Computed values

HSE12+SOC gives Hf2Nb2TaTi3C8 [P1] (remark: doubtful: it includes the strain energy of another functional's geometry) a mixing energy relative to HfNbTi₂C₄ and HfNbTa₂C₄ in the C2/m structure of -12.04 meV/atom.